Calculated properties

1. tetragonal Sr2MoCrO6 (P4/mmm): PET-OMat-S (machine-learned potential) (remark: not the ground state) volume 12.7 Å³ per atom
2. monoclinic ordered RuGe0.5Si0.5 (P21): PET-OMat-S (machine-learned potential) formation energy -0.42 eV per atom
3. hexagonal NaBi4O6I (P6/mmm): PBE volume 26.9 Å³ per atom
4. orthorhombic HfSnO4 (Cmmm), substitutional Al on the Sn site (Al_Sn), 1-in-4 doping, with +1.6% equibiaxial strain parallel to (100), a {110} plane of the underlying tetragonal lattice: PBE (remark: doubtful) substitution energy -0.59 eV
5. monoclinic Co4MnW3P4 (Pm): MACE-MPA-0 (machine-learned potential) bulk modulus 213 GPa
6. (11-20) trigonal ordered Cd0.5Hg0.5S surface (P3m1), film thickness 4.2 Å: PBE surface energy 0.19 J/m²
7. Ba2SrHf3O9 (Cmmm): MACE-MPA-0 (machine-learned potential) volume 14.6 Å³ per atom
8. monoclinic Sn4S2Te5Se (Pm): PBE+D3(BJ) density of states within about 0.4 eV of the Fermi level 0.482 states/eV per atom, energy of mixing from Sn2SSe3 and Sn2STe3 in the P2/m structure 8.810 meV/atom